Crystal, Space group, Case, Functional, Remark, Result
amorphous Si3N4 with 4.3 NH2 and 4.3 NH per nm², -, "tetrakis(dimethylamido)hafnium adsorbed on a full inhibitor layer of butanoic acid (bound by nPrCOOH + NH2* → C4H7O2* + NH3; 4.3 per nm²), 1.16 nm² cell", transition-state theory on ωB97M-V//r2SCAN+rVV10, not checked against measurements; one patch of a glass that a learned potential made; the slab has a lower form; with estimated vibrations, "lg(k_des/s⁻¹), molecular desorption, T = 150 °C 10.7; lg(k_des/s⁻¹), molecular desorption, T = 250 °C 12.4"
"Si(111), with one H on each top Si atom", -, "etch step (*Si)GeH2(OH) + HCl(g) → *SiH + GeH2Cl(OH)(g) (HCl breaking the last Ge-Si back bond), 1.15 nm² cell", HSE06-D3(BJ)//r2SCAN+rVV10 with a CCSD(T) cluster correction, not checked against measurements, initial-state adsorption energy Ead (negative for binding) -0.36 eV; ΔE_rxn with reactants and products at infinite separation -0.26 eV; ΔE_rxn from isolated reactants to adsorbed products (before desorption) -0.54 eV; desorption energy of the gas-phase product 0.27 eV
reduced-density amorphous InGaZnO₄ (ρ = 5.53 g cm⁻³), -, "O atom (bonded to 2 In and 2 Zn; 3.05 Å from the defect) at an O vacancy (charge 0; the missing O was bonded to 2 In and 1 Ga; nearest metals In at 1.5 Å, Ga at 1.7 Å, In at 2.5 Å, Zn at 3.2 Å and In at 3.5 Å)", LAK on r2SCAN geometries, such values missed their lab check; a learned potential made the glass, oxygen-17 quadrupolar coupling C_Q 2.57 MHz
the gas-phase dissociation MgCp(NCO)⁻ → Mg(NCO)⁻ + Cp, -, -, ωB97M-V//ωB97X-D3(BJ), not checked against measurements, dissociation energy D_0 2.25 eV
gaseous PN⁻, -, "doublet, anion of: phosphorus mononitride", ωB97X-D3(BJ), -, d(P–N) 1.530 Å
CH₃NH₂ on Si-terminated TaSi₂(101̄2), -, -, detailed balance with unit sticking on rev-vdW-DF2, this method missed its lab check on binding energies, log10 of the desorption rate constant in s⁻¹ at 200 °C 6.8; log10 of the desorption rate constant in s⁻¹ at 300 °C 8.5; log10 of the desorption rate constant in s⁻¹ at 400 °C 9.7
hafnium oxide, Pca2₁, "Si_Hf-V_O associate, in its lowest form at each charge", DFT-HSE06, its two charges lie on unlike sites or axes; not checked against measurements, "(0/+) CTL above the VBM 4.27 eV; pressure coefficient of the (+1/0) transition level relative to the valence band maximum 65 meV/GPa; pressure dependence of the (+1/0) level depth below EC, d(EC − ET)/dP -57 meV/GPa"
"aqueous conversion of [Cu(C2H5O7P2)(H2O)4]⁻ (distorted square pyramidal, doublet, ligand bound by 1 phosphoryl O, protonated at alcohol O and phosphoryl O) to [Cu(C2H5O7P2)(H2O)2]⁻ (seesaw, doublet, ligand bound by 2 phosphoryl O, protonated at alcohol O and phosphoryl O)", -, "balanced by liquid water; ligand, in any protonation state: 1-hydroxyethane-1,1-diphosphonate", LC-ωPBE-D3(BJ)/SMD//B3LYP-D4 with no outer waters, not checked against measurements, standard Gibbs free energy change at 25 °C -15.3 kJ/mol
gaseous Zr(NMe2)2, -, name: bis(dimethylamido)zirconium, ωB97M-V//ωB97X-D3(BJ), "a ground state's spin is unsure; spin-contaminated; not a one-electron transition, so may not be a spectrum's first strong band", Zr 4d AO contribution to the ionized MO (vertical ionization) 49 %; Zr 5s AO contribution to the ionized MO (vertical ionization) 47 %; r_rms of the orbital vacated on vertical ionisation 1.9 Å
dissociation of adsorbed SiCl₂N(CH₃)₂ into SiClN(CH₃)₂* and Cl* on Si-terminated Mo₃Si(110), -, -, harmonic transition-state theory on RPBE//rev-vdW-DF2, -, "log10 of the rate constant of the forward reaction in s⁻¹ at 200 °C 8.8; log10 of the rate constant of the forward reaction in s⁻¹ at 300 °C 9.6; log10 of the rate constant of the forward reaction in s⁻¹ at 400 °C 10.1; log10 of the reverse rate constant in s⁻¹ at 300 °C, per site at unit coverages 9.3"
the reaction 1/2 [Ta(CH3O)5]2(g) + 5 Al(C2H5)3(g) → Ta(s) + 5 Al(C2H5)2(CH3O)(g) + 5/2 C2H4(g) + 5/2 C2H6(g), -, -, rev-vdW-DF2, "this method missed its lab check, putting depositions too far uphill", reaction energy (electronic) 0.66 eV; ΔG at 200 °C with each gas at 1 bar -2.72 eV; ΔG at 300 °C with each gas at 1 bar -3.40 eV; ΔG at 400 °C with each gas at 1 bar -4.06 eV
cadmium telluride, F4̄3m, "in tension along [110], other stresses relaxed", DFT-r2SCAN, not checked against measurements, engineering tensile strain at peak stress 23.8 %
[Hf(C₂O₄)(OH)₃(H₂O)]⁻ in aqueous solution, -, "distorted octahedral, singlet, ligand bound by 2 carboxyl O; ligand, in any protonation state: oxalate", B3LYP-D4/C-PCM with no outer waters, -, largest harmonic vibrational wave number ν̃ 3848 cm^-1
4H-silicon carbide, -, "As_Si center, 4H polytype, quasi-cubic (k) Si site, charge +1", DFT-PBEsol, -, separation between the arsenic atom and each of its 4 nearest carbon atoms 1.93 Å; harmonic arsenic–carbon stretch constant for the 4 closest carbon atoms 11.0 eV/Å²
the gas-phase dissociative electron attachment e⁻ + nPrOH → CH3CH2CH2O + H⁻, -, parent molecule: 1-propanol, B2GP-PLYP-D3(BJ)//ωB97X-D3(BJ), not checked against measurements, 0 K thermochemical threshold energy 3.81 eV
HCl adsorbed on Ir(111) precovered with 5.8 CO per nm², -, 1.03 nm² cell, RPBE//rev-vdW-DF2, the same calculation in rev-vdW-DF2 missed its lab check on clean surfaces, adsorption energy (negative values indicate binding) 0.20 eV
"wz-GaN with Sc on 33.3% of all cation sites, ordered into alternate cation layers along c", -, "stress-free, Ga32Sc16N48 cell, uniform polarization reversal through the layered hexagonal structure", DFT (LDA), -, "spontaneous polarisation along c, taken as half the switched charge 120.1 μC cm⁻²"
aluminum interstitial embedded in the layer of an unsupported 2H-WSe₂ monolayer, -, -, DFT-HSE06, the same atoms are lower as another defect; not checked against measurements, binding energy of the free neutral atom to the sheet (positive if bound) -1.02 eV
wurtzite-type Al₀.₇₅Sc₀.₂₅N containing Hf at 6.25% of cation sites and charge-balancing cation vacancies at 2.08% of cation sites, -, "(0001) film at 0% biaxial strain, one quasi-random Al32Sc12Hf3N48 cell", r2SCAN+rVV10, -, mass density 3.952 g cm⁻³; effective frequency of polar phonons polarised perpendicular to c 611 cm^-1; effective frequency of polar phonons polarized along c 449 cm^-1
monoclinic ZrO2(010) between TiN(001) electrodes, -, model's 33 Zr atoms bonded to seven O in the monoclinic ZrO2(010) in a stack, PBEsol on r2SCAN geometries, "atoms' shifts narrowly missed their lab check; one small model of the interface; the stack has a lower, rebuilt form; the stack's own moments are left out; the shift's zero is unsure by a few tenths of an eV", "mean Zr 3d core-electron binding energy (CEBE) shift in the initial-state picture, relative to the mean CEBE 3–5.5 Å from the metal in monoclinic ZrO₂(010) 0.11 eV; lower end of the range of initial-state Zr 3d binding-energy shifts, relative to the line averaged over the region of monoclinic ZrO₂(010) lying 3 to 5.5 Å from the metal -0.36 eV; maximum initial-state (IS) Zr 3d core-level binding-energy shift, with zero at the mean line 3–5.5 Å into the monoclinic ZrO₂(010) from the metal 0.41 eV"
"Mo(110) surface under thermal ALD of Mo with Mo(C₆H₆)(CO)₃, NH₃ and H₂ supplied in turn", -, "doses: 10 Pa for 2 s then 100 Pa for 10 s then 100 Pa for 10 s, with 5 s purges", a mean-field microkinetic model on r2SCAN+rVV10//rev-vdW-DF2 (worse than guessing on published processes), "this model missed its lab check; the model has no sink for the precursor's carbon, so any that stays limits growth; no growth of Mo, with solid MoC favoured; that may be false, as this functional puts deposition too far uphill; the lack of growth may be false, as a ligand can't leave in the model", net number of Mo atoms deposited per unit area per cycle at 100 °C 0.00 atoms/nm²; net number of Mo atoms deposited per unit area per cycle at 200 °C 0.00 atoms/nm²
"metal-insulator-metal stack (monoclinic HfO₂(001), TaN(001) electrodes)", -, mean line of the regular N atoms inside the electrode in a stack, PBEsol on r2SCAN geometries, "one small model of the interface; the stack has a lower, rebuilt form", std. dev. over atoms of the initial-state N 1s BE shift 0.23 eV
dissociation step *CH₂C(C)C(C)CHCHCC → *CH₂C(C)C(C)CHCHC + *C on the (0001) facet of Ru, -, -, rev-vdW-DF2, not checked against measurements, ΔE of reaction with adsorbates at infinite separation -0.63 eV
organosilicate glass (SiCOH) with one methyl group to each Si (modelled as Si22C22O33H66), -, "reaction Si-O + H2O → Si-OH + H-O of one molecule with one Si-O bond, at one 1.62 Å bond picked as typical, with the attacked Si bonded to 3 O and 1 C, and the leaving O to 2 Si at an angle of 168° to the bond, with the molecule beside it, before it reacts", r2SCAN+rVV10, the glass is a bond-switching model, leaving-group distance d(Si–O_lg) at the attacked Si 1.62 Å; distance of the molecule's oxygen atom from the attacked silicon atom 3.25 Å; distance between the attacking molecule's oxygen and the transferring hydrogen 0.97 Å; distance between the leaving O and the transferred H 2.93 Å
the reactant complex of the gas-phase silylation CuI + Si2H6 → Cu(SiH3) + SiH3I, -, singlet, r2SCAN-D4//ωB97X-D3(BJ), not checked against measurements, enthalpy relative to the separated reactants at 298 K -124.5 kJ/mol
"W (110), bare", -, "reaction SiMe(NMe2)3 → C7H20N3Si* + H* (by C-H scission; SiMe(NMe2)3 = tris(dimethylamino)(methyl)silane), 1.13 nm² cell, gas at 10 Pa", transition-state theory on optB88-vdW//r2SCAN+rVV10, r2SCAN+rVV10 missed its lab check on sticking probabilities; a lower path may exist; with estimated vibrations, base-10 logarithm of the unimolecular rate constant from the adsorbed state in s⁻¹ at 250 °C 9.2
gaseous Si(OMe)2(OiPr)⁺, -, "singlet, cation of: isopropoxodimethoxosilicon", ωB97X-D3(BJ), -, minimum center–ligand bond length r(Si–O) 1.558 Å; longest Si–O distance from the central atom to a ligand 1.565 Å; minimum bond angle θ(O–Si–O) 118 degrees; maximum O-Si-O angle 122 degrees
Ti(NH)Br* + H* → Ti(NH)* + HBr* step on the (100) surface of TiN with mixed N/Ti termination, -, -, optB88-vdW//rev-vdW-DF2, "the same calculation in rev-vdW-DF2 missed its lab check; freeing the products takes more than this barrier; only an estimate, as no saddle converged; a reactant or product has no intact minimum", activation barrier from reactants adsorbed at infinite separation 2.79 eV
"amorphous mixed oxide of indium, gallium and zinc in the atomic proportions 1:2:1", -, "In atom (bonded to 5 O; 3.00 Å from the defect) at an O vacancy (charge +2; the missing O was bonded to 2 In and 1 Ga; nearest metals In at 2.4 Å, Ga at 2.6 Å, Ga at 2.8 Å, In at 3.0 Å and Ga at 3.2 Å)", DFT-r2SCAN, "such values missed their lab check, which had only other elements; a learned potential made the glass", nuclear quadrupole interaction constant C_Q(¹¹⁵In) -298 MHz; EFG tensor asymmetry 0.73
"Zn₀.₆₇Mg₀.₃₃O, layered hexagonal, buckling suppressed by constraint, Ge dopant on 2.08% and compensating V_cation on 2.08% of cation sites", -, "stress-free, one quasi-random Zn30Mg16GeO48 cell", DFT-r2SCAN, not checked against measurements, a lattice parameter 3.446 Å; unit-cell edge c 4.342 Å
"TiO₂:Zn,F (rutile, 1 Zn_Ti + 2 F_O in 8 f.u.)", -, "lowest arrangement found, stress-free, space group C2/m, the ideal rutile cell's axes a ≤ b", r2SCAN+rVV10, not checked against measurements, unit cell parameter a 4.613 Å; lattice parameter b 4.613 Å; cell parameter along the c axis 2.966 Å; cell volume divided by the number of formula units 31.54 Å³; maximum angular distortion of the unit cell from 90° 1.5 degrees
the gas-phase reaction Ta(nPr)Cl4 → TaCl4 + nPr, -, -, PBE0-D3(BJ), -, "Ta-C bond distance to the departing ligand in the reactant complex 2.135 Å; summed Wiberg-Mayer bond order to the departing ligand 0.91; relaxed force constant (1/compliance constant) of the scissile bond 201 N/m; q_Bader(leaving ligand) in the reactant -0.31 e; bond snapping energy (electronic, unrelaxed fragments) 321 kJ/mol"